Calculated properties

Ce2Rh6P in Fm-3m was studied in r2SCAN, where its per-atom electron population of the occupied P(3p) states equals 3.2 and its centre of gravity of the occupied P 3p states with respect to the Fermi energy equals -5.80 eV.
Within r2SCAN, AuMg5Y6 in Cmmm is found to have a free-carrier plasma energy without interband screening of 2.78 eV, a smallest principal Drude plasma energy ħω_p of 2.43 eV, a lowest plasmon energy of 11.56 eV, a Q_LSP (−ε′/ε″) at 633 nm of 0.21, a solar absorptance of an opaque sample of 44 % and a light transmittance τv of a 10 nm layer of 30 %.
Within r²SCAN+rVV10, C18H30O24Zn3 in C2 is found to have a bulk elastic modulus of 40 GPa.
TaTiLaO6 in C2 was studied in r2SCAN, where its energy separation between the two highest valence bands equals 0.02 eV.
Within r²SCAN+rVV10, Tl4SbBr7 in C2/m is found to have a per-atom electron population of the occupied Br(4p) states of 5.4 and an occupied Br 4p band centre relative to the VBM of -2.14 eV.
Sc4Rh5Al in P4/mmm was studied in r2SCAN, where its heat of formation equals -1.08 eV/atom.
RhPtSe4 in C2/m was studied in r²SCAN+rVV10, where its imaginary part of the interband dielectric function at 0.5 eV equals 8.9, its imaginary part of the interband dielectric function at 0.75 eV equals 21, its imaginary part of the interband dielectric function at 1 eV equals 29, its imaginary part of the interband dielectric function at 1.25 eV equals 22, its imaginary part of the interband dielectric function at 1.5 eV equals 18 and its imaginary part of the interband dielectric function at 2 eV equals 19.
Within r2SCAN, Ni2La3Ca2 in C2/m is found to have a principal EFG component Vzz at the Ca site of 2.72 ×10²¹ V/m², an EFG asymmetry parameter η at the Ca site of 0.31, an unsigned quadrupole coupling constant (QCC) of Ca of 2.68 MHz, a highest zero-field quadrupole resonance frequency of the Ca nuclei of 0.570 MHz, a principal EFG component Vzz at the Ni site of -2.93 ×10²¹ V/m² and an EFG asymmetry parameter η at the Ni site of 0.79.
La2Ag3Al5 in Ibam was studied in r2SCAN, where its imaginary part of the interband dielectric function at 0.5 eV equals 69, its imaginary part of the interband dielectric function at 0.75 eV equals 39, its imaginary part of the interband dielectric function at 1 eV equals 24, its imaginary part of the interband dielectric function at 1.25 eV equals 17, its imaginary part of the interband dielectric function at 1.5 eV equals 16 and its imaginary part of the interband dielectric function at 2 eV equals 18.
Within r2SCAN, ordered CaGa1.5Al2.5 in P-4m2 is found to have a per-atom electron population of the occupied Ga(4s) states of 1.1, a centre of gravity of the occupied Ga 4s states with respect to the Fermi energy of -7.14 eV, a per-atom electron population of the occupied Ga(4p) states of 2.5, a centre of gravity of the occupied Ga 4p states with respect to the Fermi energy of -3.59 eV, a per-atom electron population of the occupied Al(3p) states of 2.3 and a centre of gravity of the occupied Al 3p states with respect to the Fermi energy of -3.62 eV.
Within r²SCAN+rVV10, TaAgK2Te4 in Fddd is found to have a calculated direct gap Eg,dir with spin-orbit coupling included of 1.54 eV.
Within HSE06, Mn3Zn2MgO8 in P1 is found to have a calculated bandgap of 2.40 eV.
Within r2SCAN, Ga3FeLa in Pm-3m is found to have an elastic tensor component C11 of 209 GPa, an elastic tensor component C12 of 12.1 GPa and an elastic tensor component C44 of 28.6 GPa.
B19 CdAu in Pmma was studied in r2SCAN, where its plasma frequency ωp equals 8.67 eV, its square root of the mean-square Fermi velocity equals 14.6 ×10⁵ m/s, its ρ·λ equals 9.80 ×10⁻¹⁶ Ω m², its min. plasma freq. equals 8.36 eV, its largest principal plasma frequency equals 8.99 eV and its resistivity–mean free path product along the best axis equals 9.16 ×10⁻¹⁶ Ω m².
Within r2SCAN, tau-boride Ni20Ti3B6 is found to have a volume-normalized absorption cross section of a small nanosphere in water (400–700 nm) of 12 μm²/μm³ and a volume-normalized absorption cross section of a small nanosphere in water (700–1350 nm) of 3.8 μm²/μm³.
Within r2SCAN, FeIr8 in I4/mmm is found to have a DOS at the Fermi level of 0.87 per eV per atom.